Computed values

We ran DFT-PBE on an As substitutional on Se (next to 4 Pb and 2 Sn) in PbSn4Se5 [I4/mmm] (dopant: As, 4%) and found that its computed energy gap between occupied and unoccupied states is 0.000 eV.

We ran LDA (VWN) on TaWTe4 [P-6m2] and found that its DOS near E_F (about ±0.4 eV) is 0.450 states/eV per atom.

We ran DFT-PBEsol on a Zn substitutional on Cd in ordered Mg0.5Cd0.5SnO3 [R3] (substituted fraction x = 1/4) and found that its unit-cell edge length a is 5.374 Å, its cell length c is 14.35 Å, its doped-site bond distance d_avg, averaged over the 6 nearest neighbours is 2.237 Å and its ΔV/V (per-atom volumes) is -1.369 %.

When ordered Zr0.25Hf0.25Ti0.5O2 [C222] is calculated with MACE-MPA-0 (machine-learned potential), the E_f is -3.39 eV per atom.